RbMnBr3 (P63/mmc) by r2SCAN+U+rVV10 shifted to the HSE06 gap → direct absorption onset at α = 1 μm⁻¹ 4.71 eV, computed E_onset − Eg 0.08 eV, direct absorption onset at α = 10 μm⁻¹ 4.94 eV, α_dir(589 nm) 0.00 per μm, ideal PCE at 0.5 μm absorber thickness (direct transitions only) 0.0 %
Gd2O2BrCl (P4mm) by HSE06 → computed minimum direct band gap 5.96 eV
MgZr2Al3 (R-3m) by r2SCAN → K0 106 GPa
Sc4SiCSb (Cmcm) by r2SCAN → C11 177 GPa, C12 39.4 GPa, C13 55.4 GPa, C22 200 GPa, C23 40.2 GPa, C33 178 GPa
HfZrNiSi2 (C2/m) by r2SCAN → mean Bader basin volume V_Bader of Hf 13.9 Å³, mean Bader basin volume V_Bader of Zr 14.9 Å³, mean Bader basin volume V_Bader of Ni 14.1 Å³, mean Bader basin volume V_Bader of Si 17.9 Å³
Mg2AuIn2 (I4/mmm) by r2SCAN → V/N 21.6 Å³ per atom
MgBeS2 (I-42d) by r2SCAN → 3p orbital population per S atom (occupied states) 5.0, occupied S 3p band center relative to the valence band maximum -1.92 eV
La2Pt3Cu (Fmmm) by r2SCAN → formation enthalpy -0.97 eV per atom
Zr6Ni2N (C2/m) by r2SCAN → C46 3.6 GPa
ZrFe2P2 (P-3m1) by r2SCAN → magnetic moment per atom 0.00 μB per atom
SrO2 (C2/c) by r2SCAN → C46 -5.2 GPa
Cs2NaTi3F12 (R-3m) by r2SCAN+U shifted to the HSE06 gap → ordinary index no at 589 nm (E ⊥ c) 1.48, nc(589 nm) 1.53
Sr2Nb2O7 (C2/m) by r2SCAN shifted to the HSE06 gap → RI at 589 nm (vibration direction 14° from a) 1.82, refractive index at 589 nm at 26° to the c axis 1.85, real part of the refractive index for E ∥ b at 589 nm 1.87; vs observed: Sr2Nb2O7 (Cmc21): refractive index 2.06 (at 589 nm, least principal value)
Ca3Cu4Ga2 (C2/m) by r2SCAN → mean atoms-in-molecules (AIM) charge on Ca 1.37 e, mean atoms-in-molecules (AIM) charge on Cu -0.77 e, mean atoms-in-molecules (AIM) charge on Ga -0.51 e
Zr5Se4 (I4/m) by r2SCAN → formation enthalpy -1.28 eV per atom
La3Zn11 (Immm) by r2SCAN → D(EF) 0.49 per eV per atom